Simulation summary

## gaseous SiI3OCH(CH3)2, p = 10 Pa, p(N2) = 100 Pa
unimolecular rate theory on ωB97M-V//PBE0-D3(BJ) results
remark: this method missed its lab check on main-group rates
log10 of the total one-step unimolecular decomposition rate in s⁻¹ (100 °C): -16.5
log10 of the total one-step unimolecular decomposition rate in s⁻¹ (200 °C): -10.0
log10 of the total one-step unimolecular decomposition rate in s⁻¹ (300 °C): -5.8
log10 of the total one-step unimolecular decomposition rate in s⁻¹ (400 °C): -2.8
temperature at which the total one-step unimolecular decomposition rate reaches 0.01 s⁻¹: 430 °C

## gaseous Al(CH3CH(CH2)CH3)2(Me-amd), 10 Pa in 100 Pa of N2, Me-amd: N,N'-dimethylacetamidinate
unimolecular rate theory on PBE0-D3(BJ) results
remark: the same calculation in ωB97M-V missed its lab check on main-group rates; faster routes may be missing
log10 of the total one-step unimolecular decomposition rate in s⁻¹ (100 °C): -17.6
log10 of the total one-step unimolecular decomposition rate in s⁻¹ (200 °C): -11.1
log10 of the total one-step unimolecular decomposition rate in s⁻¹ (300 °C): -6.8
log10 of the total one-step unimolecular decomposition rate in s⁻¹ (400 °C): -3.4
temperature at which the total one-step unimolecular decomposition rate reaches 0.01 s⁻¹: 445 °C

## gaseous CH3C(CH3)C(CH3)CH3, p = 10 Pa, p(N2) = 100 Pa
unimolecular rate theory on ωB97M(2)//PBE0-D3(BJ) results
remark: the same calculation in ωB97M-V missed its lab check on main-group rates; faster routes may be missing
log10 of the total one-step unimolecular decomposition rate in s⁻¹ (100 °C): -25.2
log10 of the total one-step unimolecular decomposition rate in s⁻¹ (200 °C): -17.1
log10 of the total one-step unimolecular decomposition rate in s⁻¹ (300 °C): -11.9
log10 of the total one-step unimolecular decomposition rate in s⁻¹ (400 °C): -8.2
temperature at which the total one-step unimolecular decomposition rate reaches 0.01 s⁻¹: 660 °C

## gaseous Al(C2H5)2I, p = 10 Pa, p(N2) = 100 Pa
unimolecular rate theory on CCSD(T)//PBE0-D3(BJ) results
remark: the same calculation in ωB97M-V missed its lab check on main-group rates
log10 of the total one-step unimolecular decomposition rate in s⁻¹ (100 °C): -7.3
log10 of the total one-step unimolecular decomposition rate in s⁻¹ (200 °C): -3.0
log10 of the total one-step unimolecular decomposition rate in s⁻¹ (300 °C): -0.1
log10 of the total one-step unimolecular decomposition rate in s⁻¹ (400 °C): 1.9
temperature at which the total one-step unimolecular decomposition rate reaches 0.01 s⁻¹: 230 °C

## gaseous NCCHO, p = 10 Pa, p(N2) = 100 Pa
unimolecular rate theory on r2SCAN-D4//PBE0-D3(BJ) results
remark: the same calculation in ωB97M-V missed its lab check on main-group rates; faster routes may be missing
log10 of the total one-step unimolecular decomposition rate in s⁻¹ (100 °C): -23.0
log10 of the total one-step unimolecular decomposition rate in s⁻¹ (200 °C): -15.5
log10 of the total one-step unimolecular decomposition rate in s⁻¹ (300 °C): -10.7
log10 of the total one-step unimolecular decomposition rate in s⁻¹ (400 °C): -7.3
temperature at which the total one-step unimolecular decomposition rate reaches 0.01 s⁻¹: 670 °C

## gaseous AlH2Br, 10 Pa in 100 Pa of N2
unimolecular rate theory on CCSD(T)//PBE0-D3(BJ) results
remark: the same calculation in ωB97M-V missed its lab check on main-group rates
log10 of the total one-step unimolecular decomposition rate in s⁻¹ (100 °C): -27.7
log10 of the total one-step unimolecular decomposition rate in s⁻¹ (200 °C): -19.5
log10 of the total one-step unimolecular decomposition rate in s⁻¹ (300 °C): -14.2
log10 of the total one-step unimolecular decomposition rate in s⁻¹ (400 °C): -10.4

## gaseous Al(N(CH3)2)2(iPr-amd), 10 Pa in 100 Pa of N2, iPr-amd: N,N'-diisopropylacetamidinate
unimolecular rate theory on ωB97M(2)//PBE0-D3(BJ) results
remark: the same calculation in ωB97M-V missed its lab check on main-group rates
log10 of the total one-step unimolecular decomposition rate in s⁻¹ (100 °C): -13.6
log10 of the total one-step unimolecular decomposition rate in s⁻¹ (200 °C): -7.7
log10 of the total one-step unimolecular decomposition rate in s⁻¹ (300 °C): -4.3
log10 of the total one-step unimolecular decomposition rate in s⁻¹ (400 °C): -1.8
temperature at which the total one-step unimolecular decomposition rate reaches 0.01 s⁻¹: 390 °C

## gaseous Al(N(CH3)2)2Cp, p = 10 Pa, p(N2) = 100 Pa
unimolecular rate theory on CCSD(T)//PBE0-D3(BJ) results
remark: the same calculation in ωB97M-V missed its lab check on main-group rates
log10 of the total one-step unimolecular decomposition rate in s⁻¹ (100 °C): -12.0
log10 of the total one-step unimolecular decomposition rate in s⁻¹ (200 °C): -6.7
log10 of the total one-step unimolecular decomposition rate in s⁻¹ (300 °C): -3.2
log10 of the total one-step unimolecular decomposition rate in s⁻¹ (400 °C): -0.7
temperature at which the total one-step unimolecular decomposition rate reaches 0.01 s⁻¹: 345 °C

## gaseous AlH2Cl, p = 10 Pa, p(N2) = 100 Pa
unimolecular rate theory on PBE0-D3(BJ) results
remark: the same calculation in ωB97M-V missed its lab check on main-group rates
log10 of the total one-step unimolecular decomposition rate in s⁻¹ (100 °C): -27.6
log10 of the total one-step unimolecular decomposition rate in s⁻¹ (200 °C): -19.4
log10 of the total one-step unimolecular decomposition rate in s⁻¹ (300 °C): -14.1
log10 of the total one-step unimolecular decomposition rate in s⁻¹ (400 °C): -10.4

## gaseous SiCl3OH, p = 10 Pa, p(N2) = 100 Pa
unimolecular rate theory on PBE0-D3(BJ) results
remark: the same calculation in ωB97M-V missed its lab check on main-group rates
log10 of the total one-step unimolecular decomposition rate in s⁻¹ (100 °C): -23.4
log10 of the total one-step unimolecular decomposition rate in s⁻¹ (200 °C): -15.1
log10 of the total one-step unimolecular decomposition rate in s⁻¹ (300 °C): -10.0
log10 of the total one-step unimolecular decomposition rate in s⁻¹ (400 °C): -6.6
temperature at which the total one-step unimolecular decomposition rate reaches 0.01 s⁻¹: 610 °C

## gaseous Ti(N(CH3)2)3Cp, p = 10 Pa, p(N2) = 100 Pa
unimolecular rate theory on r2SCAN-D4//PBE0-D3(BJ) results
remark: the same calculation in ωB97M-V missed its lab check on main-group rates
log10 of the total one-step unimolecular decomposition rate in s⁻¹ (100 °C): -3.8
log10 of the total one-step unimolecular decomposition rate in s⁻¹ (200 °C): -0.2
log10 of the total one-step unimolecular decomposition rate in s⁻¹ (300 °C): 2.0
log10 of the total one-step unimolecular decomposition rate in s⁻¹ (400 °C): 3.6
temperature at which the total one-step unimolecular decomposition rate reaches 0.01 s⁻¹: 140 °C

## gaseous Al(CH3CH(CH2)CH3)2Cp, p = 10 Pa, p(N2) = 100 Pa
unimolecular rate theory on r2SCAN-D4//PBE0-D3(BJ) results
remark: the same calculation in ωB97M-V missed its lab check on main-group rates
log10 of the total one-step unimolecular decomposition rate in s⁻¹ (100 °C): -3.5
log10 of the total one-step unimolecular decomposition rate in s⁻¹ (200 °C): 0.1
log10 of the total one-step unimolecular decomposition rate in s⁻¹ (300 °C): 2.4
log10 of the total one-step unimolecular decomposition rate in s⁻¹ (400 °C): 4.1
temperature at which the total one-step unimolecular decomposition rate reaches 0.01 s⁻¹: 135 °C